Computed values

## SiC (space group F4̄3m), S_C at the Si core of the 30° Shockley partial dislocation, Burgers vector 1/6⟨112⟩, line along ⟨110⟩, glide plane (111), core structure: glide set, with its core atoms paired along the line, one defect per 12.3 Å of line
r2SCAN meta-GGA results
remark: not checked against measurements
ε(+2/+1) − E_VBM,bulk at the core: 1.65 eV

## MoC (space group P6̄m2), vacancy-mediated migration of beryllium, substituting for C, as a complex with a vacant C site
r2SCAN meta-GGA results
remark: not checked against measurements; activation energies built on it missed their lab check
in-plane migration barrier, (001) plane: 2.53 eV
upper bound on the barrier to 3D long-range migration, Em: 4.26 eV
energy of the highest solute–vacancy exchange transition state above the lowest-energy solute–vacancy pair: 0.90 eV

## gaseous CF3CF2CHF2, name: 1,1,1,2,2,3,3-heptafluoropropane
binary-encounter-Bethe (BEB) theory on G0W0 levels//ωB97X-D3(BJ) results
remark: not checked against measurements
electron-impact ionisation rate coefficient for Maxwellian electrons at kT = 2 eV: 2.2e-17 m³/s
electron-impact ionisation rate coefficient for Maxwellian electrons at kT = 3 eV: 4.1e-16 m³/s
electron-impact ionisation rate coefficient for Maxwellian electrons at kT = 5 eV: 5.2e-15 m³/s
electron-impact ionisation rate coefficient for Maxwellian electrons at kT = 10 eV: 4.6e-14 m³/s

## surface reaction NH₃* → NH₂* + H* on the (111) face of rhodium at an initial methylcyclopentadienyl (MeCp) coverage of 1.9 nm⁻², in-plane cell area 1.57 nm²
harmonic transition-state theory on optB88-vdW//rev-vdW-DF2 results
remark: the same calculation in rev-vdW-DF2 missed its lab check on clean surfaces' barriers
log10 of the rate constant of the forward reaction in s⁻¹ at 200 °C: 1.4
log10 of the rate constant of the forward reaction in s⁻¹ at 300 °C: 3.4
log10 of the rate constant of the forward reaction in s⁻¹ at 400 °C: 4.9
log10 of the reverse reaction rate per site in s⁻¹ at unit coverages and 300 °C: 4.2
base-10 logarithm of the reaction probability per incident gas molecule at 300 °C, if not blocked by the layer: -5.0

## hydroxylated monoclinic ZrO₂ (1̄11) facet with 4.5 μ-OH groups per nm², surface Zr atom (bonded to 6 O, and to Cl of the adsorbate; 1.7 Å below the adsorbate-free surface's top heavy atom; one of 2 alike) beside intact adsorbed SiCl4, θ = 0.75 nm⁻²
PBEsol ΔSCF on r²SCAN+rVV10 geometries results
remark: its lab check passed, but had no case like this; partly dissociated, with a bond stretched by over 18%; a bond of the surface opens; less sure for a transition metal in a compound
binding energy offset of the zirconium 3d5/2 photoemission peak from the substrate's own peak: 0.16 eV

## zinc blende GaAs (space group F4̄3m), arsenic-copper pair (AsGa–CuGa), energetically preferred configuration in each charge state
DD-r²SCAN results
ΔV_rel (q = +1, EF = EV): -0.9 Å3
ΔV_rel (q = +1, EF = EC): 17.3 Å3
lowest (most negative or least positive) strain derivative of the formation energy among defect orientations, (001) biaxial tension, charge state +1, Fermi level at the valence band maximum: -11 meV/%
upper bound over defect orientations of the formation energy change per unit tensile biaxial strain in the (001) plane, charge +1, Fermi level at VBM: 36 meV/%
strain derivative of the defect formation energy for uniaxial stress along [110] (tensile strain positive), charge state +1, EF at the VBM, minimum over defect orientations: -16 meV/%
max. dE_f/dε over orientations (uniaxial stress ∥ [110], tensile ε > 0, q = +1, EF = E_VBM): 52 meV/%

## a free-standing (100) film of 6 cation layers cut from polar orthorhombic (Pca21) HfO2, polar axis c, 1×2 cell, bare, doped with 1 Ca for Hf and 1 O vacancy per 51 Å² cell, dopants in the second cation layer
PBEsol on r²SCAN+rVV10 geometries results
remark: the same calculation in r2SCAN+rVV10 missed its lab check; includes a move of the O vacancy to the surface; the doped film is only metastable with the dopants in the middle; includes a rearrangement of a face with the dopants in the middle
E_seg of Ca from mid-film, negative = favorable: -0.726 eV per Ca

## diamond cubic Si (space group Fd3̄m), germanium-silicon pair (Ge_Si–Siᵢ), spin-polarized, total moment 1 μB at charge state +1 and 0 μB at charge state 0, not the lowest-energy structure but a metastable one at charge state +1
HISS results
remark: it has rearranged away from the named sites; one charge is never the lowest (negative U); such values missed their lab check
luminescence band width at 0 K for capture of an electron by the defect with charge +1: 0.13 eV
emission FWHM at 0 K for hole capture in charge state 0: 0.12 eV

## bare a-InGaZnO₄, surface In atom (bonded to 3 O, and to N of the adsorbate; 1.0 Å below the adsorbate-free surface's top heavy atom) beside the adsorbed product of the step Hf(NMe2)3* → Hf(NMe2)2* + NMe2* (earlier: Hf(NMe2)4 dissociates at its bond to NMe2), θ = 0.86 nm⁻²
HSE06 ΔSCF on r²SCAN+rVV10 geometries results
remark: its lab check passed, but had no case like this; one small patch, and a learned potential made the glass; its calibration, in a metal, may not carry over; the product may have lower forms
binding energy Eb of the indium 3d5/2 level with respect to the vacuum level of the surface without adsorbates (calibrated to one measured line): 450.41 eV

## hydroxylated wz-ZnO(0001) with 5.6 OH per nm² in bridging positions, band of the Zn-O stretch of OH bonded to Mo and Zn (one mode per cell) at the reacting site after the step O-H* + MoO2Cl2 → O-MoO2Cl* + HCl, in-plane cell area of 1.1 nm²
DFT (PBEsol) results
remark: the slab has an unscreened polarization field; the product may have lower forms
average length of the stretching bonds: 2.068 Å

## cluster of 6 zinc atoms on the molybdenum (110) surface with half a monolayer of oxygen ordered (2×1) in threefold hollow sites, most stable cluster geometry obtained, surface reaction not included
r²SCAN+rVV10 results
remark: this method missed its lab check; a larger cell may hold a lower, longer shape; rests on an intact structure that is metastable against reacting with the surface; the flat form isn't level
E_4 + E_2 − EN (adsorbed clusters, N the total number of atoms): 0.48 eV

## zinc blende BP (space group F4̄3m), strontium substitutional on boron (SrB)
HSE06 hybrid DFT results
remark: not converged with the cell's size; not checked against measurements
zero-phonon energy for hole capture at a centre of charge -1: 1.07 eV

## V_N–2F complex near the Si₂N₂O/Si(001) interface, 0.2 Å on the silicon side of interface no. 1
HISS results
remark: one site in one model; includes a wider rearrangement of the stack; not checked against measurements
energy released on binding 2 free F atoms at constant charge 0: 10.34 eV

## single Rh interstitial in densified amorphous SiO₂, q = +1, midgap Fermi level, mean over the most stable site in each supercell
PBEsol on r²SCAN geometries results
remark: not checked against measurements; the glass is a bond-switching model
solution energy relative to bulk Rh: 4.44 eV
E_sol (ref. free Rh atom): -2.23 eV

## amorphous Ga-Zn-O with Ga:Zn = 2:1, O atom (neighbours Ga at 1.81 Å (which has 4 O), Zn at 1.93 Å (4 O), Zn at 2.01 Å (4 O)), defect-free, melt-quenched sample 4, broadened by 1 eV, energy scale aligned to the experimental peak of ZnO
LAK with a full core hole on r²SCAN geometries results
remark: such values missed their lab check; a learned potential made the glass
O K-edge XANES onset energy at σ = 0.25 Mb: 532.01 eV
E_centroid (O K-edge XAS, 528–548 eV): 538.42 eV
E_peak (O K-edge XAS, peak 1 of 2): 533.6 eV
O K-edge absorption peak energy (2nd of 2 peaks): 537.7 eV

## the reaction HCHO* → CH2* + O* on Ir(111) precovered with 2.9 CH2CHCH2 per nm², 1.03 nm² cell
rev-vdW-DF2 results
remark: this method missed its lab check on clean surfaces' barriers; any barrier to entering the layer is left out
transition-state level on the energy profile, with the gas-phase reactant as zero: -0.01 eV

## thermal ALD of W on W(110) from WH2Cp2, then O2, then CH3OH, doses: 10 Pa for 2 s then 100 Pa for 10 s then 100 Pa for 10 s, with 5 s purges
a mean-field microkinetic model on rev-vdW-DF2 (worse than guessing on published processes) results
remark: this model missed its lab check; the precursor already loosens a ligand as it lands; the model has no sink for the precursor's carbon, so any that stays limits growth; no sign that the precursor is stable; saturation is unsure, as dense layers rebuild the surface; rests on which adsorbates are assumed to crowd each other; the precursor may go on decomposing, so the real window may end far lower; the film may be impure
highest temperature of the ALD window, scanned from 50 to 400 °C: 200 °C

## α-Ge, niobium on a lattice site (NbGe), charge state +1, Nb relaxed off-center, resembling an interstitial–vacancy pair
DFT (PBEsol) results
remark: rough, as its electronic state depends on the k-points; the host's gap nearly or wholly closes in this functional; rough, as an atom is too loosely held to be harmonic; the force constants are rough; sensitive to a small gap between the defect's levels
radial force constant for the shortest Nb–Ge contact (counting Ge atoms neighbouring Nb or its unrelaxed site): 7.8 eV/Å²
k_stretch(Nb–Ge) for the 2nd–3rd nearest Ge neighbouring Nb or its starting site: 5.8 eV/Å²
Nb–Ge stretching force constant for the 4th to 6th nearest Ge among the neighbors of Nb and of its initial site: 4.8 eV/Å²
Nb–Ge stretching force constant for the 7th to 8th nearest Ge among the neighbors of Nb and of its initial site: 1.8 eV/Å²
longitudinal spring constant between niobium and its 9th nearest germanium atom among the neighbors of its relaxed and initial positions: 1.6 eV/Å²
longitudinal spring constant between niobium and its 10th nearest germanium atom among the neighbors of its relaxed and initial positions: 0.4 eV/Å²

## HCHO/Ru(0001) with 2.5 acac nm⁻² preadsorbed, 1.59 nm² cell, acac: acetylacetonate
r²SCAN+rVV10//rev-vdW-DF2 results
remark: the same calculation in rev-vdW-DF2 missed its lab check on clean surfaces
adsorption energy (negative values indicate binding): -1.51 eV

## O vacancy capturing one H in amorphous In-Nb-O (In:Nb = 5:1)
HSE06 hybrid DFT results
remark: a learned potential made the glass; not checked against measurements
σ(Em,min) over sites, metal-bound H → OH, q = +1: 0.87 eV
site-to-site standard deviation of the lowest H hopping barrier, metal-to-metal hops, q = +1: 0.65 eV

## OH-terminated amorphous SiO₂ (4.1 OH nm⁻²), band of the antisymmetric deformation of CH3 bonded to C (mixed with the antisymmetric deformation of CH3 bonded to N; scissor of CH2 bonded to C and N; 5 modes per cell) at the reacting site before the step (O)2Hf(NEtMe)2* + H2O → (O)2Hf(NEtMe)(OH)* + HNEtMe (earlier: Hf(NEtMe)4 binds at O-H and loses NEtMe as HNEtMe, then the grafted group loses NEtMe as HNEtMe to another O-H), in-plane cell area of 1.5 nm²
DFT (PBEsol) results
remark: not checked against measurements; one small patch, and a learned potential made the glass
IIR per cell (E ⊥ surface): 2.5 km/mol

## sapphire (Al₂O₃), yttrium-oxygen pair (Y_Al–Oᵢ), charge state +1, total spin 1/2, approximate point group C1
HSE06 hybrid DFT results
total spin-up minus spin-down population of the Al atoms: 0.00 electrons
total spin-up minus spin-down population of the O atoms: 1.00 electrons
total spin-up minus spin-down population of the Y atoms: -0.01 electrons

## zinc-blende ZnS(110) at 1 ML H₂S (one per top Zn), a third of it split into SH and H, Ti atom (in Cl3Ti; bonded to 3 Cl, and to S of the surface) of the adsorbed product of the step S-H* + TiCl4 → S-TiCl3* + HCl, θ = 0.82 nm⁻²
r²SCAN ΔSCF on r²SCAN+rVV10 geometries results
remark: not checked against measurements; the surface is metastable, as it has a lower form; the product may have lower forms; less sure for a transition metal in a compound
initial-state component of the Ti 2p3/2 binding energy shift with respect to Ti coordinated by 4 Cl atoms in gaseous TiCl₄: -1.22 eV

## amorphous In-Zn-O with In:Zn = 1:5, Zn atom (bonded to 4 O; 3.82 Å from the defect) at an O vacancy (charge 0; the missing O was bonded to 4 Zn; nearest metals Zn at 1.7 Å, Zn at 1.8 Å, Zn at 1.9 Å, Zn at 2.1 Å and Zn at 3.2 Å)
HSE06 on r²SCAN geometries results
remark: such values missed their lab check; a learned potential made the glass; it may ionize in a larger cell
nuclear quadrupole coupling constant C_Q of ⁶⁷Zn: 25.5 MHz

## in-layer Co interstitial in free-standing InSe monolayer
r²SCAN+rVV10+SOC results
remark: such values missed their lab check
(2+/+) defect level above the top of the valence band: -0.80 eV
(2+/+) defect level below the bottom of the conduction band: 2.85 eV
position of the +2/+1 defect transition level relative to E_vac: -7.04 eV
(+/0) defect level above the top of the valence band: 0.96 eV
(+/0) defect level below the bottom of the conduction band: 1.09 eV
position of the +1/0 defect transition level relative to E_vac: -5.28 eV

## MoCo₂B₄ (space group Immm)
r2SCAN meta-GGA results
remark: not checked against measurements
ballistic conductance per unit area across the (111) plane: 0.572 ×10¹⁵ S/m²
⟨G/A⟩ in the ballistic limit, averaged over all plane normals: 0.513 ×10¹⁵ S/m²

## elementary step AlClI₂* + * → AlI₂* + Cl* on NiAl(100) with Al termination
harmonic transition-state theory on optB88-vdW//rev-vdW-DF2 results
remark: the same calculation in rev-vdW-DF2 missed its lab check on barriers; an adsorbate has partly split
log10 of the reverse reaction rate per site in s⁻¹ at unit coverages and 300 °C: 9.3

## InAlP2 (space group P-4m2), Na on In's site
DD-RSH-CAM results
nearest-neighbour Na–P distance, charge state -2: 2.61 Å
off-center distance of the Na dopant, charge state -2: 0.01 Å

## pure-water hydrolysis of Si-O in Si(CH₂OH)(OH)₂-OSiH₃, a cluster model of a low-κ film or a silane monolayer, 3 additional explicit water molecules, pure water, associative mechanism
ωB97M-V/C-PCM//B3LYP-D4 results
remark: this method missed its lab check; in ωB97M-V/SMD it lies below a neighboring minimum, so is no barrier from that side
free energy of TS1 with respect to the isolated reactants at 25 °C (Si–O formation with 2 H transfers): 83.4 kJ mol⁻¹
ΔG_TS2 (Si-O breaking + H transfer, T = 25 °C, relative to the free reactants): 82.7 kJ mol⁻¹

## amorphous oxide with a metal composition of In:Ga:Zn = 10:1:1, O atom (bonded to 2 In and 1 Ga; 2.89 Å from the defect) at an O vacancy with one H 2.6 Å away (charge -1; as H on metal; the missing O was bonded to 3 In; the metals nearest to the vacant site are In at 1.9 Å, In at 2.2 Å, In at 2.3 Å, In at 2.9 Å and Zn at 3.2 Å)
LAK on r²SCAN geometries results
remark: such values missed their lab check; a learned potential made the glass; it may ionize in a larger cell; metals trap two of the electrons, and in HSE06 such forms are almost never as stable as charge +1
oxygen-17 quadrupolar coupling C_Q: 3.44 MHz

## the reaction SiH4* → SiH3* + H* on Ni-terminated δ-Ni2Si(100) (axes b < a < c) precovered with 13.4 Si per nm², 1.05 nm² cell
harmonic transition-state theory on RPBE//rev-vdW-DF2 results
remark: the surface itself rearranges
log10 of the reverse reaction rate per site in s⁻¹ at unit coverages and 300 °C: -4.4
log10 of the reactive uptake coefficient per gas-surface collision at T = 300 °C: -9.3

## cubic GaP, cadmium-vacancy pair (CdGa–VGa), energetically preferred configuration in each charge state
HSE06 hybrid DFT results
remark: the pair may not be bound; not checked against measurements
(-2/-3) charge transition level above the VBM at -1.5% hydrostatic volume change: 1.401 eV
(-2/-3) charge transition level above the VBM at +1.5% hydrostatic volume change: 1.267 eV
defect level (-2/-3) above Ev with -2% biaxial strain in the (001) plane, in the energetically preferred orientation: 1.484 eV
defect level (-2/-3) above Ev with +2% biaxial strain in the (001) plane, in the energetically preferred orientation: 1.168 eV
CTL (-2/-3) from the valence band edge at -1% strain, [110] uniaxial loading, most favourable orientation: 1.404 eV
CTL (-2/-3) from the valence band edge at +1% strain, [110] uniaxial loading, most favourable orientation: 1.317 eV